Calculated properties

Formula; Symmetry; System; Functional; Remark; Result
gaseous ZnMe2(PMe3); -; name: dimethyl(trimethylphosphine)zinc; G0W0@ωB97X-D3(BJ)//ωB97X-D3(BJ); not checked against measurements; "ionisation energy of occupied level 2, counted from the highest, degenerate levels grouped 8.5 eV; ionisation energy of occupied level 3, counted from the highest, degenerate levels grouped 11.2 eV; ionisation energy of occupied level 4, counted from the highest, degenerate levels grouped 12.4 eV; ionisation energy of occupied level 5, counted from the highest, degenerate levels grouped 12.5 eV; ionisation energy of occupied level 6, counted from the highest, degenerate levels grouped 12.8 eV; ionisation energy of occupied level 7, counted from the highest, degenerate levels grouped 14.2 eV"
reaction BH3* + Br* → BH2* + HBr* on the W(110) surface; -; -; harmonic transition-state theory on optB88-vdW//rev-vdW-DF2; "the same calculation in rev-vdW-DF2 missed its lab check on barriers; a lower path, on which other bonds change too, may exist"; "log10 k_fwd (s⁻¹ per site, unit coverages) at 200 °C -13.8; log10 k_fwd (s⁻¹ per site, unit coverages) at 300 °C -8.8; log10 k_fwd (s⁻¹ per site, unit coverages) at 400 °C -5.4; log10 of the reverse rate constant in s⁻¹ at 300 °C, per site at unit coverages 8.5"
SiOC(CF3)(CHC(CF3)(O)) adsorbed on Ir(100); -; -; rev-vdW-DF2; some starts fell apart, so it may be short-lived; longest C-F bond length in the adsorbate 1.36 Å
the reaction Ru(EtCp)(dmpd)* → Ru(EtCp)* + dmpd* on Ru(10-15) precovered with 5.9 O per nm²; -; 1.69 nm² cell, dmpd: 2,4-dimethylpentadienyl; harmonic transition-state theory on optB88-vdW//rev-vdW-DF2; "the same calculation in rev-vdW-DF2 missed its lab check on clean surfaces' barriers; the barrier may be far too high, as the path may not begin at the reactant's lowest pose; the layer rearranges into a higher form than its reference, and a lower one may exist; the search may have missed a lower arrangement of the layer; may be too fast, as any rise to the separated fragments isn't counted"; log10 of the reactive sticking coefficient at 300 °C, neglecting site blocking by the layer 0.0
gas-phase dissociative ionization e⁻ + Co(acac)(CO) → Co(acac)⁺ + CO + 2 e⁻; -; acac: acetylacetonato; r2SCAN-D4//ωB97X-D3(BJ); not checked against measurements; thermochemical threshold at 0 K 8.95 eV
anatase titanium dioxide; -; vanadium-on-Ti substitution, charge +2, spin 1/2, about C1 symmetry, nucleus: Ti with 6 O at 1.88 to 2.23 Å, 2.23 Å from the atom with the most spin; r2SCAN on HSE06 geometries; "hardly checked against measurements for such a metal; a lower, rearranged state exists; in a test radical the isotropic part was over 25% off the all-electron value"; "isotropic hyperfine parameter a for ⁴⁷Ti 2.83 MHz; A_dip(⁴⁷Ti) (A∥ = A_iso + 2A_dip) 0.10 MHz"
Nb_5/W2N(001), tetragonal β-Mo2N prototype, unterminated; -; -; PBEsol; "the surface is metastable, as it has a lower form; the same calculation in r2SCAN+rVV10 missed its lab check; reactions weren't searched for, so a lower one may exist"; relative energy of the surface-bond-cleaving geometry versus the lowest-lying intact geometry -0.73 eV
non-crystalline HfF4; -; ligand transfer F* + TiCl4 → Cl* + TiFCl3, which hands Cl to a top Hf atom (originally bonded to 6 F), A = 1.39 nm² per surface cell; HSE06-D3(BJ)//r2SCAN+rVV10; "r2SCAN+rVV10 missed its lab check on barriers; a higher saddle may lie on the way; a lower path may exist; a more strongly bound state lies off this path; one site of one small amorphous model"; maximum energy climb along the path through desorption, from any state to a later one 0.83 eV
Ru(C6H6) + PH3 → RuH(C6H6)(PH2) (gas phase, oxidative addition); -; -; ωB97X-D3(BJ); -; "P–H bond length (reacting bond, second reactant) 1.42 Å; Mayer bond order of the reacting P-H bond in the second reactant 0.98; Hirshfeld charge at the P center of the second reactant 0.02 e"
acid ionization of [Sn(C6H4O2)(H2O)2] to [Sn(C6H4O2)(OH)]⁻ and H⁺ with loss of H2O in aqueous solution; -; ligand, in any protonation state: catecholate; PBE0-D3(BJ)/SMD//B3LYP-D4 with 12 explicit outer waters; "the same calculation in ωB97M-V/SMD missed its lab check; the method's mean absolute error on like measurements is 2.2 log units"; acid dissociation exponent at 25 °C 5.2
clean AlN(10-10) surface; -; "etch step *AlCl + HCl(g) → *AlCl-Cl + H (on 1 N), where Cl is shared with Al (HCl splitting its H-Cl bond; once the site has reacted with 1 HCl), 0.93 nm² slab model"; rev-vdW-DF2//r2SCAN+rVV10; not checked against measurements; E_ads of the reactant (negative if bound) -0.88 eV
amorphous InZnO_x (In/Zn = 5/1); -; "Zn atom (bonded to 5 O; to 4 O without the defect; 2.50 Å from the defect) at interstitial H (charge +1; as a hydroxyl; nearest metals Zn at 2.5 Å, In at 2.6 Å, In at 2.6 Å, In at 3.0 Å and Zn at 3.2 Å)"; r2SCAN; "such values missed their lab check; a learned potential made the glass"; "electric quadrupole interaction constant C_Q(⁶⁷Zn) 15.6 MHz; asymmetry ηQ of the quadrupole coupling tensor 0.45"
aqueous H3PO4 etch step on SiN_x (cage cluster Si4(NH)6, Si-N bond broken at corner Si(OH)-NH, other corners H-passivated); -; 3 extra explicit H2O, [etchant] = 1 M, associative pathway; ωB97M-V/C-PCM//B3LYP-D4; this method missed its lab check; "Gibbs free energy of the first intermediate (adduct) relative to the separated reactants at 25 °C -22.2 kJ mol⁻¹; free energy of intermediate 2 (an adduct) with respect to the isolated reactants at 25 °C -29.2 kJ mol⁻¹; ΔG(separated reactants → TS2) at 25 °C (H transfer) -24.8 kJ mol⁻¹; Gibbs free energy of the third intermediate (adduct) relative to the separated reactants at 25 °C -28.8 kJ mol⁻¹"
amorphous indium gallium zinc oxide with an atomic ratio of In:Ga:Zn = 5:1:6; -; "O atom (bonded to 1 Ga and 3 Zn; 2.75 Å from the defect) at an O vacancy holding two H (charge +2; as one H on metal and a hydroxyl; the missing O was bonded to 2 In and 1 Ga; nearest metals Ga at 1.8 Å, In at 2.3 Å, In at 2.4 Å, Zn at 3.4 Å and Zn at 3.7 Å)"; r2SCAN; "such values missed their lab check; a learned potential made the glass"; "¹⁷O quadrupole coupling constant (C_Q) 1.91 MHz; asymmetry ηQ of the quadrupole coupling tensor 0.57"
amorphous In2O3 (a-In2O3); -; "In atom (bonded to 6 O; 3.79 Å from the defect) at an O vacancy holding one H (charge +1; as H on metal; the missing O was bonded to 4 In; nearest metals In at 2.1 Å, In at 2.1 Å, In at 2.4 Å, In at 2.5 Å and In at 3.5 Å)"; LAK on r2SCAN geometries; "such values missed their lab check, which had only other elements; a learned potential made the glass"; ¹¹⁵In C_Q 169 MHz
t-PbZr0.5Ti0.5O3(001) (space group P4mm) between TiC(001) electrodes in short circuit; -; 17 cation planes thick, ending in (Zr,Ti)O2, ordered alloy, rock-salt TiC strained to fit the film, abrupt single-domain model; r2SCAN+rVV10; "not checked against measurements; the electrode is strained by up to 7.7%; carriers spilled into the film in r2SCAN+rVV10, so barriers and fields reflect a pinned band edge, not the interface"; electric field across the film thickness (negative when opposing the polarisation) -3.8 MV/cm
amorphous Ga-Zn oxide (Ga:Zn = 5:1); -; "O atom (bonded to 2 Ga and 1 Zn; 2.75 Å from the defect) at interstitial H (charge -1; as H on metal; nearest metals Ga at 1.7 Å, Zn at 1.7 Å, Ga at 3.0 Å, Ga at 3.1 Å and Ga at 3.2 Å)"; r2SCAN; "not checked against measurements; a learned potential made the glass; usually not the lowest form at this charge; includes a lasting rearrangement of the glass; without the cell's charged background, about 0.2 eV higher per unit of positive charge; with the core hole its sign may differ"; "initial-state O 1s core-level binding energy shift relative to the O average in the defect-free film -0.48 eV; O 1s binding energy shift without final-state effects, relative to the same atom in the absence of the defect -0.31 eV"
amorphous InZnO_x (In/Zn = 1/3); -; "Zn atom (bonded to 4 O; 2.79 Å from the defect) at an O vacancy with one H 3.2 Å away (charge -1; as H on metal; the missing O was bonded to 4 Zn; the metals nearest to the vacant site are Zn at 1.5 Å, Zn at 1.6 Å, Zn at 2.0 Å, Zn at 2.7 Å and Zn at 3.2 Å)"; HSE06 on r2SCAN geometries; "such values missed their lab check; a learned potential made the glass; it may ionize in a larger cell; metals trap two of the electrons, and in HSE06 such forms are almost never as stable as charge +1"; electric quadrupole interaction constant C_Q(⁶⁷Zn) 28.3 MHz
hydroxylated α-Al2O3(0001), with 15.3 bridging OH per nm²; -; reaction O-H* + Al2Cl6 → O-Al2Cl5* + HCl (first ligand exchange), lateral cell size 1.37 nm²; r2SCAN+rVV10; "not checked against measurements; other bonds change too"; "reaction energy from separated reactants to separated products -2.03 eV; relative energy of the adsorbed product state before desorption (separated reactants = 0) -2.72 eV; energy cost of releasing the product molecule from the surface into the gas phase 0.69 eV"
bare, unpassivated (-111) surface of the monoclinic polymorph of ZrO2; -; "C atom (bonded to 3 H and C; one of 2 alike) of intact adsorbed AlMe2(OiPr), adsorbed at a surface density of 0.75 × 10¹⁴ per cm²"; r2SCAN+rVV10; -; "bond length d(C-H) 1.09 Å; C-C bond distance 1.52 Å; height above the topmost non-hydrogen atom of the adsorbate-free surface 2.3 Å"
adsorbed SiHBr2 on Si-terminated Mo5Si3(110); -; -; rev-vdW-DF2; -; "Bader charge on the adsorbate (net) -0.36 e; ΔΦ (after minus before adsorption) at one adsorbate per 1.01 nm² 0.34 eV; highest-frequency harmonic mode of the adsorbate 1494 cm^-1"
diamond cubic silicon; -; N–O complex (N_Si–O_i), spin-polarized, total moment 0 μB at charge state +1 and 1 μB at charge state 0; HISS; "one vibration describes it poorly; such values missed their lab check"; "HR factor, q = +1, starting at the q = 0 geometry 8.1; effective harmonic phonon energy of the q = +1 potential energy curve in the +1/0 configuration coordinate diagram 32 meV; HR factor, q = 0, starting at the q = +1 geometry 36; effective harmonic phonon energy of the q = 0 potential energy curve in the +1/0 configuration coordinate diagram 23 meV"
3-layer stack of α-In2Se3 (fourfold side down) in AbBcA CaAbC BcCaB stacking; -; stacking listed bottom to top, anions in uppercase; rev-vdW-DF2 with spin-orbit coupling; "not checked against measurements; rough, as the gap is nearly or fully closed"; "valence band maximum at 0.30 of the way from Γ to M relative to the upper vacuum level -6.458 eV; VBM weight on layer 1 from the bottom 0.00 %; VBM weight on layer 2 from the bottom 0.00 %; VBM weight on layer 3 from the bottom 100 %; EC − E_vac,top at 0.15 of the Γ→K path -6.518 eV; fraction of the CBM state localized on layer 1 from the bottom 23 %"
•C≡C3 dangling-bond defect centered on a top-layer Si site near the SiO2/4H-SiC{0001} interface (model 4); -; 0.9 Å into the 4H-SiC from interface 1, the Si face, (0001), of 4H-SiC against SiO2, total charge 0, reaction: C-H + NH3 → C-NH2 + H2; r2SCAN; "one path at one site in one model; the bonds that change differ from those named; not checked against measurements"; "forward energy barrier 3.80 eV; barrier height for the reverse reaction 2.88 eV; energy change of the reaction (products minus reactants) 0.91 eV"
amorphous sp²-BN; -; reaction B-N + HBr → B-Br + H-N of one molecule with one B-N bond, for cleavage of one 1.44 Å bond selected for a low transition-state energy, where the attacked B has 3 N neighbors and the departing N has 3 B neighbors, with angles of 106° and 112° to the bond at that N; r2SCAN+rVV10; "the glass is a bond-switching model; the molecule falls apart with no barrier; the attacked bond doesn't fully break"; zero-point vibrational energy correction to the reaction energy (isolated molecule and bare glass as reactants) 0.15 eV
gas-phase dissociative ionization e⁻ + La(NMe2)2(OH) → La(NMe2)(OH) + NMe2⁺ (rearranged) + 2 e⁻; -; -; B2GP-PLYP-D3(BJ)//ωB97X-D3(BJ); not checked against measurements; thermochemical threshold at 0 K 9.11 eV
zircon (ZrSiO4); -; missing O atom (V_O), charge +1, spin 1/2, about Cs symmetry, nucleus: Zr with 7 O at 2.03 to 2.27 Å, 3.78 Å from the atom with the most spin; HSE06; "this charge is never the stable one; the isotropic part is numerically unsure by about 3 MHz; the isotropic part lacks core polarization"; isotropic component of the ⁹¹Zr hyperfine tensor -9.82 MHz
aqueous [Cd(C6H5O7)(OH)(H2O)]²⁻; -; "roughly trigonal bipyramidal, singlet, ligand bound by 1 alcohol OH and 2 carboxyl O, protonated at coordinated alcohol O; ligand, in any protonation state: citrate"; ωB97M-V/SMD//B3LYP-D4 with no outer waters; -; "energy of the highest occupied molecular orbital -9.472 eV; lowest unoccupied molecular orbital (LUMO) energy (state may be diffuse) 0.704 eV; continuum solvation energy -766.7 kJ mol⁻¹; total dipole moment (COM origin) 10.96 D"
layered hexagonal phase of ZnO with a calcium cation fraction of 25%, constrained to stay flat; -; Zn36Ca12O48 SQS supercell, one configuration, coherent with wurtzite (0001) at -3% biaxial strain; LDA; not checked against measurements; "unit-cell dimension a 3.224 Å; unit-cell edge c 5.505 Å"
Al; Fm-3m; adsorbed atomic H on the (111) surface, unreconstructed, with the B step (close-packed, with a triangular microfacet), on the vicinal (332) surface with terraces 13.1 Å wide, one H per 8.5 Å of step, with H in the terrace's middle, in an fcc hollow, bonded to 3 Al of the terrace; PBEsol; converged only to about 0.04 eV; ΔΦ relative to the clean surface -0.02 eV
ordered Mg0.25Zn0.75Se; P-43m, No. 215; interstitial Ta (Ta_i), ordered alloy; r2SCAN; "the spin is unsure; a lower state may be missing"; "local magnetic moment on the Ta atom in charge state +4, within its PAW sphere 0.53 Bohr magnetons; local magnetic moment on the Ta atom in charge state +3, within its PAW sphere 1.24 Bohr magnetons; local magnetic moment on the Ta atom in charge state +2, within its PAW sphere 1.73 Bohr magnetons; local magnetic moment on the Ta atom in charge state +1, within its PAW sphere 1.25 Bohr magnetons"
gas-phase proton-transfer reaction Ta(CH3O)2(NH2)3 + NH3 → Ta(CH3O)(NH2)4 + CH3OH; -; -; CCSD(T)//ωB97X-D3(BJ); the same calculation in ωB97M-V missed its lab check on transition metals' reaction enthalpies; 298 K reaction enthalpy 84.8 kJ mol⁻¹